{"formula": "trigonal ZnSiP2(11-20) slab", "sg": "P3m1", "case": "d_slab = 3.7 Å", "xc": "MACE-MPA-0 (machine-learned potential)", "γ_surf [J m-2]": 0.50}
{"formula": "monoclinic In2Ga3AlSb3As3", "sg": "Cm", "xc": "PBEsol", "ΔH_mix relative to In2Ga3AlAs6 (Cm) and In2Ga3AlSb6 (Cm) [meV/atom]": 19.97}
{"formula": "monoclinic BiSbSTe2", "sg": "Cm", "xc": "r²SCAN", "me* [m₀]": 0.15}
{"formula": "rhombohedral InSe", "sg": "R3m", "case": "free-standing 2D crystal, number of layers: 2", "xc": "r²SCAN", "IP [eV]": 5.91}
{"formula": "rhombohedral ordered ZnS0.6Se0.4(11-20) slab", "sg": "R3m", "case": "d_slab = 3.9 Å", "xc": "LDA", "IP [eV]": 6.14}
{"formula": "trigonal ordered W0.5Mo0.5S0.5Te1.5", "sg": "P3m1", "case": "point defect Hf_Mo, 1/4 substitution", "xc": "HSEsol", "calculated gap between the highest occupied and lowest unoccupied levels [eV]": 0.017}
{"formula": "trigonal MgZn5O6", "sg": "P31m", "xc": "PBE+D3(BJ)", "calculated band gap Eg [eV]": 1.07}
{"formula": "rhombohedral ordered LiAgCl1.5Br0.5", "sg": "R3m", "xc": "PBEsol", "hole conductivity effective mass (directional harmonic mean) [m₀]": 0.940, "arithmetic mean of the Voigt and Reuss shear moduli [GPa]": 11.25, "modulus of elasticity (Hill average) [GPa]": 30.89, "c11 [GPa]": 54.75, "c12 [GPa]": 29.41}
{"formula": "monoclinic ZrCl4", "sg": "P2/c", "experiment": "formation enthalpy = -979.8 kJ/mol (monoclinic, 298 K)", "xc": "optB88-vdW", "ΔHf [eV atom⁻¹]": -2.12}
{"formula": "Mg2BeCd2Te5", "sg": "R3m", "xc": "PET-OMat-S (machine-learned potential)", "c44 [GPa]": 12.36, "VRH Poisson's ratio": 0.335, "longitudinal wave velocity of the polycrystalline aggregate [km/s]": 3.435, "aggregate shear-wave velocity VS [km/s]": 1.713, "Debye temperature (elastic) [K]": 178.7}
{"formula": "monoclinic ordered Ge0.5Si0.5O2(010) slab", "sg": "P21/c", "case": "d_slab = 4.4 Å", "xc": "PBEsol", "calculated band gap Eg [eV]": 3.03}
{"formula": "In2SbBi", "sg": "P21/m", "case": "(010) surface, 4.8 Å film", "xc": "PBE", "calculated band gap Eg [eV]": 0.00}
{"formula": "tetragonal TiPt8", "sg": "I4/mmm", "case": "point defect Ni_Pt (next to 11 Pt and 1 Ti), doped with 12.5% nickel", "xc": "PBEsol", "DOS within ~0.4 eV of EF [states/eV per atom]": 0.903}
{"formula": "W3MoSe4TeS3", "sg": "Pm", "xc": "PBE+D3(BJ)", "crystallographic density Dx [g/cc]": 8.475, "average nearest-neighbor distance [Å]": 2.472, "unit cell dimension a [Å]": 5.617, "lattice parameter b [Å]": 3.254, "c-axis length [Å]": 12.72, "conventional unit cell angle β [deg]": 90.22}
{"formula": "rhombohedral ordered CsCl0.5Br0.5(10-10) slab", "sg": "R-3m", "case": "d_slab = 7.4 Å", "xc": "PBEsol", "IP [eV]": 5.07}
{"formula": "HfSn3O8", "sg": "Cmmm", "case": "neutral Hf-on-Sn antisite (site 1 of 2), 24-atom cell, from the pure elements", "xc": "PET-MAD-S 1.6 (machine-learned potential)", "defect formation energy [eV]": -5.58}
{"formula": "Y3TlZnP4", "sg": "P-43m", "xc": "PBE", "unit cell dimension a [Å]": 6.488}
{"formula": "hexagonal TiAs", "sg": "P63/mmc", "case": "neutral point defect Ti_i, cell size N_atoms = 32", "xc": "PBE", "max. displacement of host atoms [Å]": 0.223}
{"formula": "cubic Li2RhGa", "sg": "F-43m", "xc": "PBEsol", "ΔHf [eV atom⁻¹]": -0.46}
{"formula": "tetragonal LaAgOS(100) slab", "sg": "P4/nmm", "case": "d_slab = 16.4 Å", "xc": "PBEsol", "conduction band minimum below the vacuum level [eV]": 2.74}
{"formula": "tetragonal VMoCo2Si2", "sg": "P-4m2", "xc": "MACE-MPA-0 (machine-learned potential)", "ΔH_mix relative to VCoSi (F-43m) and MoCoSi (F-43m) [meV/atom]": 11.77}
{"formula": "cubic CsRbAgInCl6", "sg": "F-43m", "xc": "PBE", "bulk modulus B [GPa]": 26}
{"formula": "monoclinic ordered Hf0.5Zr0.5O2(010) slab", "sg": "Pc", "case": "d_slab = 5.0 Å", "xc": "PBEsol", "average nearest-neighbor distance [Å]": 1.999, "vertical distance between the film's topmost and bottommost nuclei [Å]": 4.194, "shortest interatomic contact [Å]": 1.947}
{"formula": "cubic GdPt3(111) slab", "sg": "Pm-3m", "case": "d_slab = 4.7 Å", "xc": "PBEsol", "average nearest-neighbor distance [Å]": 2.774, "vertical distance between the film's topmost and bottommost nuclei [Å]": 2.905, "shortest interatomic contact [Å]": 2.727}